DFT results

Formula & Symmetry & System & Theory & Result \\
\hline
ordered Sn$_{0.5}$Ge$_{0.25}$Si$_{0.25}$O$_2$ & Imm2 & (100) slab, 9.7 Å thick layer & DFT-HSE06 & mean nearest-neighbour (NN) spacing 1.820 Å; slab thickness between the outermost nuclei 9.135 Å; minimum atomic pair distance r$_{min}$ 1.623 Å \\
Co2CuAgAl4 & C222 & - & DFT-r2SCAN & compression modulus 156 GPa \\
CaPt$_2$Ga$_2$ & I4/mmm & - & DFT-PBEsol & density of states N(E) averaged over approximately E$_F$ ± 0.2 eV 0.430 states/eV per atom; VRH shear modulus G 20.85 GPa; Young's modulus (Voigt–Reuss–Hill average) 58.82 GPa; elastic stiffness coefficient c$_{11}$ 116.0 GPa; elastic stiffness coefficient c$_{12}$ 95.68 GPa; elastic stiffness coefficient c$_{13}$ 108.8 GPa \\
V$_5$S$_4$ & I4/m & antimony incorporated on the vanadium sublattice (12-fold site), site fraction 1/15 & DFT-HSE06 & density of states N(E) averaged over approximately E$_F$ ± 0.4 eV 0.406 states/eV per atom \\